Computed values

Compound & Symmetry & Case & Theory & Remark & Result \\
\hline
monoclinic HfO2 & P21/c, monoclinic & substitutional Mg on the Hf site adjacent to an O vacancy (Mg_{Hf}–V_{O}) & PBE0 & at or just beyond a band edge in HSE06 & transition level above valence band (-2/-3) 6.18 eV; transition level below conduction band (-2/-3) 0.27 eV \\
Ba4AgAuO6 & Cmcm, orthorhombic & interstitial Au (Au_{i}) & r2SCAN with HSE06 band edges & further charges may be stable & unpaired electrons (charge +1) 0.00; unpaired electrons (charge 0) 1; unpaired electrons (charge -1) 0.00 \\
beta-SiC & - & Si vacancy adjacent to an interstitial H atom (V_{Si}–H_{i}) & r2SCAN & v_Si–H_i(+1) can rearrange into a lower defect; v_Si–H_i can rearrange into a lower defect & transition level above valence band (+1/0) -0.11 eV \\
SrGaGe & P63/mmc & (0001) surface, ending in Sr over Ga and, on the other side, ending in Ga over Ge & r2SCAN & - & mean surface energy 0.86 J/m²; mean tensile surface stress averaged over directions 0.6 N/m \\
IrGa3 & P42/mnm & (111) surface, ending in Ga over half a plane of Ga and 2 Ga, from the bulk band edges & HSE06 & - & electron affinity 4.3 eV \\
(0001)-oriented Li2ZrF6 surface & P-31m, trigonal & a half layer of Li termination above 3 F, from the bulk band edges & HSE06 & - & ionization energy 9.5 eV \\
KCu2NbSe4 & Ama2, orthorhombic & interstitial H atom (H_{i}), under the most favorable growth conditions for the defect & r2SCAN+rVV10 with HSE06 band edges & - & formation energy with Fermi level at valence band top (charge +1) 0.81 eV; formation energy with Fermi level at valence band top (charge 0) 2.16 eV; formation energy with Fermi level at valence band top (charge -1) 3.17 eV \\
fcc Cu & - & dilute Zn solute & r2SCAN & it replaces Cu & heat of solution from its element -0.28 eV; heat of solution at saturation 0.02 eV; change of volume 1.7 Å³ per solute atom; strongest binding with a neighbouring vacancy 0.09 eV \\
Ge2TeSe & Pm, monoclinic & substitutional Ga on the Ge site (Ga_{Ge}), Wyck. 1a, frac. coords. 0 0 0, most defect-favoring growth limit & r2SCAN+rVV10 with HSE06 band edges & - & formation energy with Fermi level in mid gap 0.43 eV \\
LiYW2O8 & P2/c & (011) surface, ending in O over half a plane of Li2O2 and W & r2SCAN & - & surface energy 0.6 J/m2 \\
(10-11)-oriented Mg5Pd2 surface & P63/mmc, hexagonal & a half layer of Mg termination above Mg and 2 Pd & r2SCAN & - & tensile surface stress averaged over directions 0.4 N/m \\
(101)-oriented Ca5Ag3 surface & I4/mcm, tetragonal & a half layer of Ca termination above Ca and Ag & r2SCAN & - & tensile surface stress averaged over directions 0.6 N/m \\